Computed values

[r²SCAN] hexagonal V2Nb (10-10) [P63/mmc], 4.4 Å film: mean NN distance = 2.553 angstrom, geometric slab thickness excluding atomic radii = 2.757 angstrom, minimum nearest-neighbour distance = 2.421 angstrom